DFT results

ScZrAl₂ in P4/mmm; r²SCAN; interband ε2 (0.5 eV) 34; interband ε2 (0.75 eV) 34; interband ε2 (1 eV) 28; interband ε2 (1.25 eV) 22; interband ε2 (1.5 eV) 19; interband ε2 (2 eV) 18
Ta₂V₃Al in R3̄m; r²SCAN; interband ε2 (0.5 eV) 125; interband ε2 (0.75 eV) 67; interband ε2 (1 eV) 41; interband ε2 (1.25 eV) 32; interband ε2 (1.5 eV) 29; interband ε2 (2 eV) 27
Sr₂GeSi₂ in C2/m; r²SCAN; interband ε2 (3 eV) 13; interband ε2 (5 eV) 6.7
Au₆In₅ in Cmmm; r²SCAN; interband ε2 (3 eV) 6.2; interband ε2 (5 eV) 3.8
V₃MoMn₂ in P4/mmm; r²SCAN; interband ε2 (3 eV) 24; interband ε2 (5 eV) 12
Ba₃Ga₂Si₃ in Cmcm; r²SCAN; interband ε2 (3 eV) 12; interband ε2 (5 eV) 7.1
MgTiNiZn in F4̄3m; r²SCAN; interband ε2 (3 eV) 14; interband ε2 (5 eV) 7.0
MgZrAuIn in Pmmm; r²SCAN; interband ε2 (0.5 eV) 50; interband ε2 (0.75 eV) 33; interband ε2 (1 eV) 20; interband ε2 (1.25 eV) 17; interband ε2 (1.5 eV) 14; interband ε2 (2 eV) 12
Ca₃Ag₈ in C2/m; r²SCAN; interband ε2 (0.5 eV) 84; interband ε2 (0.75 eV) 55; interband ε2 (1 eV) 30; interband ε2 (1.25 eV) 16; interband ε2 (1.5 eV) 11; interband ε2 (2 eV) 8.3
Ba₂Au₃Ga₆ in P6̄2m; r²SCAN; interband ε2 (0.5 eV) 76; interband ε2 (0.75 eV) 62; interband ε2 (1 eV) 52; interband ε2 (1.25 eV) 33; interband ε2 (1.5 eV) 21; interband ε2 (2 eV) 16
V₂RhAl₂ in I4/mmm; r²SCAN; interband ε2 (0.5 eV) 39; interband ε2 (0.75 eV) 32; interband ε2 (1 eV) 22; interband ε2 (1.25 eV) 18; interband ε2 (1.5 eV) 17; interband ε2 (2 eV) 19
La₃InO₃ in C2/m; r²SCAN; interband ε2 (0.5 eV) 6.6; interband ε2 (0.75 eV) 2.9; interband ε2 (1 eV) 7.2; interband ε2 (1.25 eV) 4.0; interband ε2 (1.5 eV) 12; interband ε2 (2 eV) 8.7
Y₃Au₄Zn₄ in Immm; r²SCAN; interband ε2 (3 eV) 5.9; interband ε2 (5 eV) 7.2
IrSe2 in C2/m; r²SCAN; interband ε2 (3 eV) 18; interband ε2 (5 eV) 9.7
TiVWAl in F4̄3m; r²SCAN; interband ε2 (0.5 eV) 41; interband ε2 (0.75 eV) 52; interband ε2 (1 eV) 46; interband ε2 (1.25 eV) 37; interband ε2 (1.5 eV) 35; interband ε2 (2 eV) 24
Sc₃Ag₂Al in Cmmm; r²SCAN; interband ε2 (3 eV) 9.3; interband ε2 (5 eV) 7.8